{"formula": "SbSeI", "sg": "Pnma", "xc": "rev-vdW-DF2", "remark": "with a line 93% as strong at 197 cm⁻¹", "position of the strongest Raman peak [1/cm]": 53.3}